Y₆CSe₃S₂ (space group No. 12), (010) surface plane, 11.6 Å film
functional: LDA
remark: doubtful: it includes the strain energy of another functional's geometry
surface energy: 1.1 J/m²

Ag₄BaAs₂ (space group No. 136), (001) surface plane, 4.3 Å film
functional: HISS
remark: doubtful: it includes the strain energy of another functional's geometry
surface energy: 0.5 J/m²

Zn₂MgN₂ (space group No. 164), (112̄0) surface plane, 9.9 Å film
functional: LDA
remark: doubtful: it includes the strain energy of another functional's geometry
surface energy: 1.8 J/m²

Ru5Ni2 (space group R-3m), (0001) surface, 14.8 Å film
functional: r2SCAN
surface energy: 2.8 J/m²

Cu₂SrSe₂ (space group No. 164), (112̄0) surface plane, 8.2 Å film
functional: PBEsol
surface energy: 0.5 J/m²

CoNbGe (space group No. 62), (001) surface plane, 3.5 Å film
functional: r2SCAN
surface energy: 2.4 J/m²

HfMg₂O₄ (space group No. 12), (110) surface plane, 12.6 Å film
functional: LDA
remark: doubtful: it includes the strain energy of another functional's geometry
surface energy: 1.7 J/m²

GaZn₂Y (space group No. 194), (101̄0) surface plane, 3.7 Å film
functional: PBEsol
surface energy: 1.5 J/m²

NiCo₂Rh (space group No. 156), (112̄0) surface plane, 5.1 Å film
functional: r2SCAN
remark: doubtful: it includes the strain energy of another functional's geometry
surface energy: 2.4 J/m²

PtScY (space group No. 189), (101̄0) surface plane, 18.3 Å film
functional: SCAN+rVV10
remark: doubtful: it includes the strain energy of another functional's geometry
surface energy: 1.5 J/m²

Bi₂Sc₄O (space group No. 139), (100) surface plane, 8.6 Å film
functional: r2SCAN
surface energy: 1.1 J/m²

MgCu2SiSe3Te (space group Cm), (010) surface, 4.1 Å film
functional: HSE06
surface energy: 0.4 J/m²

HgCuSI (space group No. 33), (010) surface plane, 8.3 Å film
functional: HSE06
surface energy: 0.2 J/m²

Ni₅Pd₂Pt₂ (space group No. 12), (100) surface plane, 15.6 Å film
functional: HSE06
remark: doubtful: it includes the strain energy of another functional's geometry
surface energy: 1.8 J/m²

Al₂GaAs₂Sb (space group No. 44), (010) surface plane, 6.2 Å film
functional: PBEsol
surface energy: 0.8 J/m²

CaMnF6 (space group Fm-3m), (001) surface, 12.1 Å film
functional: MS-B86bl
remark: doubtful: it includes the strain energy of another functional's geometry
surface energy: 0.2 J/m²

CuSr₂O₂Br (space group No. 166), (112̄0) surface plane, 4.0 Å film
functional: r2SCAN+SOC
remark: doubtful: it includes the strain energy of another functional's geometry
surface energy: 0.6 J/m²

AlAgS₂ (space group No. 33), (100) surface plane, 6.6 Å film
functional: r2SCAN+D4
surface energy: 0.4 J/m²

BaAgBi (space group P63/mmc), (11-20) surface, 9.8 Å film
functional: LAK
remark: doubtful: it includes the strain energy of another functional's geometry
surface energy: 0.6 J/m²

LaCaAsSe (space group No. 160), (112̄0) surface plane, 6.4 Å film
functional: BEEF-vdW
remark: doubtful: it includes the strain energy of another functional's geometry
surface energy: 1.0 J/m²

Sn₂Ni₈Sb (space group No. 71), (001) surface plane, 10.9 Å film
functional: r2SCAN+rVV10
surface energy: 2.3 J/m²

ScO (space group R-3m), (11-20) surface, 9.8 Å film
functional: HSE06
remark: doubtful: it includes the strain energy of another functional's geometry
surface energy: 1.1 J/m²

Na2MgSnSe4 (space group I-4), (100) surface, 6.9 Å film
functional: PET-OMAD-S (machine-learned potential)
remark: doubtful: the cells may differ in a second way, such as a distortion that only some of them made, so their differences needn't come from the stated change
surface energy: 0.3 J/m²

PtTa₅ (space group No. 65), (010) surface plane, 20.2 Å film
functional: PBEsol
surface energy: 3.1 J/m²

Sr₆SiSn₂ (space group No. 189), (101̄0) surface plane, 22.4 Å film
functional: HISS
remark: doubtful: it includes the strain energy of another functional's geometry
surface energy: 0.6 J/m²

V3Ru (space group Cmcm), (001) surface, 4.2 Å film
functional: HSE03
remark: doubtful: it includes the strain energy of another functional's geometry
surface energy: 3.1 J/m²

CuAgSb (space group No. 139), (100) surface plane, 8.3 Å film
functional: BEEF-vdW
remark: doubtful: it includes the strain energy of another functional's geometry
surface energy: 0.7 J/m²

NiCo (space group No. 166), (0001) surface plane, 8.0 Å film
functional: MACE-MPA-0 (machine-learned potential)
surface energy: 1.9 J/m²

Ta₂CN (space group No. 187), (112̄0) surface plane, 4.5 Å film
functional: PBEsol
surface energy: 3.3 J/m²

ZnCsAs (space group No. 12), (010) surface plane, 4.2 Å film
functional: PET-OMat-S (machine-learned potential)
surface energy: 0.4 J/m²

Sc2AsTe (space group P63/mmc), (11-20) surface, 3.9 Å film
functional: HSE12
remark: doubtful: it includes the strain energy of another functional's geometry
surface energy: 0.8 J/m²

Zr2MoB6 (space group P6/mmm), (10-10) surface, 18.6 Å film
functional: r2SCAN+SOC
remark: doubtful: it includes the strain energy of another functional's geometry
surface energy: 2.7 J/m²